Crystal, Symmetry, System, observed, Method, Remark, Result
orthorhombic CuK2Sb, Cmcm, "under biaxial strain of +2% in the (001) plane, other dimensions fixed", -, TASK, -, computed lowest direct bandgap 1.978 eV
tetragonal PbSnSr2O6, P4/mmm, -, -, PBE, without LO-TO splitting, top zone-centre optical mode 674 cm^-1
hexagonal ZnTe, P6_3mc, under 6 GPa pressure, ZnTe (F-43m) at ambient pressure: density = 5.7 g/cm³ (300 K), PBEsol, -, cell length a 4.153 Å; length of lattice vector c 20.41 Å; crystal density 6.308 g/cm^3; mean NN distance 2.544 Å; shortest Zn–neighbor distance in the first coordination shell 2.542 Å; longest center-to-vertex distance in the Zn coordination polyhedron 2.553 Å
orthorhombic Ga3InSbAs3, Pmm2, -, -, PBE, -, volume per atom 26.6 Å^3/atom
tetragonal RuTiSr2O6, I4/m, fixed Sr2ZrRuO6 cell, -, PBEsol, -, net magnetic moment μ 0.00 μB/atom
monoclinic In7Cu2Ag2Au, P2, under 2 GPa pressure, -, r2SCAN, -, volume per atom 20.0 Å^3/atom
GaScAl2O6, I-42m, -, -, mBJ, -, direction-averaged hole mass mh (harmonic mean) 1.797 m_0
orthorhombic B5N2P3, Imm2, -, -, PET-OMAD-S (machine-learned potential), without LO-TO splitting, top zone-centre optical mode 963 cm^-1
VPt2Si3, Pmc21, +1.2% biaxial strain in the (001) plane, -, PBEsol, -, volume per atom 14.3 Å^3/atom
Fe2Ni3, R-3m, +0.75% biaxial strain in the (0001) plane, -, MACE-MPA-0 (machine-learned potential), -, volume per atom 11.6 Å^3/atom
orthorhombic SnTiSe4, Cmmm, -, -, r2SCAN, -, electronic DOS in a window of about ±0.2 eV centered on the Fermi energy 0.199 states/eV per atom
Ga3Al3As5Sb, P3m1, "+2% biaxial strain in the (0001) plane, other dimensions held", -, PET-OMat-S (machine-learned potential), -, lowest optical phonon frequency at Γ (imaginary shown as negative) 37.53 cm^-1